| compound | space group | system | method | remark | density of electronic states g(E) within roughly 0.4 eV on either side of the Fermi level [states/eV per atom] |
|---|---|---|---|---|---|
| W2TiMoSe8 | Cm, no. 8 | Ta on the W site (Ta_W) (site 2 of 2), site fraction 1/4 | rVV10 | - | 0.518 |
| CuPdAu10 | C2/m, no. 12 | - | vdW-DF-cx | - | 0.311 |
| Ru3CuAl4 | P4/mmm, no. 123 | Zn on the Al site (Zn_Al), Zn doping level: 25% | LDA | - | 0.596 |
| VZn7 | Fm-3m, no. 225 | - | HSE06 | doubtful: a missing or small moment may come from starting with too little spin, or none | 0.250 |
| SrCa3Au8Al4 | Imm2, no. 44 | - | LDA | - | 0.415 |
| 1T-silicon ditelluride | P-3m1, no. 164 | Ni on the Si site (Ni_Si), site fraction 1/9 | r2SCAN+rVV10+SOC | doubtful | 0.346 |
| Y3SeS2 | P-3m1, no. 164 | La on the Y site (La_Y) (next to 6 S), site fraction 1/12 | r2SCAN+SOC | - | 0.476 |
| PdNiGe | P4/nmm, no. 129 | Pb on the Ni site (Pb_Ni), site fraction 1/8 | PBEsol | - | 0.461 |
| WMo5N3 | P3m1, no. 156 | - | PBEsol | - | 0.573 |
| YZrMo4 | F-43m, no. 216 | neutral Y antisite on the Zr site (Y_Zr), 24 atoms per supercell | rMS-RPBEl | - | 0.935 |
| Ti2AlN | P63/mmc | Li substituting for Al, 1 in 8 | mBEEF | - | 0.453 |
| BaSrZnAl | R3m, no. 160 | neutral Ba antisite on the Sr site (Ba_Sr), 28 atoms per supercell | HSE06 | - | 0.806 |